DFT results

## gas-phase dissociative ionization e⁻ + SiEt(NMe2) → SiEt + NMe2⁺ (rearranged) + 2 e⁻
PBE0-D3(BJ)//ωB97X-D3(BJ) results
remark: not checked against measurements
thermochemical reaction threshold ΔE(0 K): 9.73 eV

## fluorinated bixbyite In2O3(111), F areal density 3.4 × 10¹⁴ cm⁻², ligand transfer F* + SiCl4 → Cl* + SiFCl3, which hands Cl to a top In atom (originally bonded to 3 O and 3 F), 1.78 nm² supercell
r2SCAN+rVV10 results
remark: the reagent may bind far more strongly at the surface's O
difference in zero-point energy between the transition state and the adsorbed state (TS minus adsorbed): 0.01 eV
ZPVE correction to the adsorption energy before reaction: 0.02 eV

## Al3O3N glass, one Kr atom
rev-vdW-DF2 on r2SCAN+rVV10 geometries results
remark: not checked against measurements; a learned potential made the glass; in some cells a lower path may be missing, or what the saddle joins is unconfirmed, or the top is approximate, as no saddle converged, or the gas only turns or shifts at the saddle, or one of the path's saddles is unconfirmed, so the barrier may be too low
permeation energy barrier ΔE_perm (top of the easiest pathway through the glass, with the free gas as zero), median value for 5 cells: 6.82 eV
median E_a for diffusion (highest transition state on the easiest route through the glass vs. the most stable site, n = 5 cells): 4.35 eV

## monoclinic ZrO2 in P21/c, Al on Zr's site next to Hf on Zr's site, charge 0, spin 1/2, about C1 symmetry, nucleus: O with 3 Zr at 2.03 to 2.18 Å, 2.97 Å from the atom with the most spin
r2SCAN on HSE06 geometries results
remark: a lower, rearranged state exists
oxygen-17 quadrupole coupling constant (QCC): -0.98 MHz
Voronoi atomic spin population ρ: 0.026 electrons

## reaction Pt(Cp)* → Pt(cyclo[CCHCHCHCH])* + H* on Pt(111)
rev-vdW-DF2 results
remark: this method puts whole depositions too far uphill; an adsorbate's ring lies on the surface, and has nearly left its metal
Δ_rE for separately adsorbed species: 0.18 eV

## 2H-aluminum nitride, Y replacing Al adjacent to Ti replacing Al (YAl–TiAl), charge -1, spin 1, about Cs symmetry, nucleus: Al with 4 N at 1.84 to 1.90 Å, 3.15 Å from the atom with the most spin, mean of 2 alike
hybrid DFT (HSE06) results
remark: the isotropic part lacks core polarization
²⁷Al Fermi contact coupling A_iso: 5.92 MHz
axial part b of the aluminum-27 hyperfine interaction (A∥ = A_iso + 2b): 0.61 MHz

## the gas-phase dissociation CrO2(OEt)2⁺ → CrO(OEt)2⁺ + O
ωB97M-V//ωB97X-D3(BJ) results
remark: not checked against measurements; the double hybrid and the other functionals disagree; the ion is at best metastable
dissociation energy at 0 K: 2.64 eV

## zinc-blende CdTe in F-43m, Zn on Cd's site, charge 0
DFT (r2SCAN) results
mean Bader charge on 4 Te atoms at 2.7 Å from the defect centre: -0.60 e
mean Bader charge on 11 Cd atoms at 4.6 Å from the defect centre: 0.61 e
mean Bader charge on 4 Te atoms at 5.4 Å from the defect centre: -0.61 e